Simulation summary

We ran r²SCAN-D4//ωB97X-D3(BJ) on the gas-phase protolysis AlH(CH3CH(CH3)O)(CH3) + H2 → AlH2(CH3CH(CH3)O) + CH4 and found that its ΔH of reaction at 298 K is -6.8 kJ mol⁻¹. When Pd(111) + 30.5 F/nm² (adsorbed on the bare surface) (0.79 nm² cell) is calculated with r²SCAN+rVV10 (remark: a rebuilt layer, which a real surface needn't reach; its electronic state is in doubt; r2SCAN+rVV10's magnetism here may be an artefact; this method missed its lab check on level shifts), the work function Φ is 6.81 eV and the change in surface work function compared with the surface before modification is 1.55 eV. We ran DD-PBE0 on HSE06 geometries on a Si–vacancy defect pair (Si_B–V_B) in hexagonal boron nitride (at the measured lattice, charge -3, spin 1/2, about C1 symmetry) and found that its total spin population on the B atoms is 0.16 electrons, its total spin population on the N atoms is 0.28 electrons and its total spin population on the Si atoms is 0.55 electrons. We ran r²SCAN on r²SCAN+rVV10 geometries on one He atom in MgSiO3 glass (at one cell's bottleneck, in a ring of 2 Mg, 3 Si and 5 O atoms, centred 1.82 Å from the nearest atom of the undisturbed glass, closest contact He to Mg 1.88 Å) (remark: not checked against measurements; a learned potential made the glass) and found that its activation energy of permeability (peak of the lowest-barrier path across the glass, gas-phase reference) is 0.81 eV and its diffusion activation energy ED (maximum along the most favourable pathway through the glass, measured from the most stable site) is 0.79 eV. We ran r²SCAN on r²SCAN+rVV10 geometries on a surface Ga atom (bonded to 3 N, and to Cl of the adsorbate; 0.1 Å below the adsorbate-free surface's top heavy atom) beside reacted AlCl3 (split into AlCl2 (on Ga and N) and Cl (on Ga)) on pristine GaN(10-10) (coverage 1.01 per nm²) (remark: other products may be lower) and found that its ground-state QTAIM charge of Ga is 1.59 e and its net Bader charge of the core-ionized gallium atom, core-hole charge included is 1.85 e. When an Zr atom inserted into amorphous Zr41Si11N48 (relaxed from the largest voids, mean over sites) is calculated with r2SCAN (remark: a learned potential made the glass), the atoms-in-molecules (AIM) charge on Zr at the saddle of the easiest diffusion jump is 1.71 e, the Bader volume of Zr at the transition state of the easiest hop is 15.0 Å3, the magnetic moment of Zr at the easiest hop's saddle is 0 μB and the Zr nearest-neighbor distance in the transition state of the easiest hop is 2.12 angstrom. We ran rev-vdW-DF2 on the band of the Ga-O stretch of OH bonded to Ga (mixed with the Al-C stretch of CH3 bonded to Al; the higher in wavenumber of 2 such; 2 modes per cell) at the reacting site after the step O-H* + O-AlMe2* → (O)2AlMe* + CH4 (earlier: AlMe3 monomer binds at O-H and loses Me as CH4) on amorphous InGaZnO4 with 6.9 OH/nm² (1.2 nm² cell) (remark: not checked against measurements; one small patch, and a learned potential made the glass; the product may have lower forms) and found that its integrated IR absorption intensity per cell, polarised along the surface normal is 13 km/mol. We ran RPBE + dilute-defect thermodynamics on the Si self-interstitial in molybdenum disilicide (MoSi2) (I4/mmm, No. 139) (in an open site, not as a dumbbell, lowest such form found) (remark: not checked against measurements; may not be converged with the cell's size) and found that its effective formation energy at 300 °C in the stoichiometric crystal is 4.87 eV, its apparent defect formation energy at 300 °C, 0.2 at.% excess Mo is 6.49 eV and its apparent defect formation energy at 300 °C, 0.2 at.% excess Si is 3.82 eV.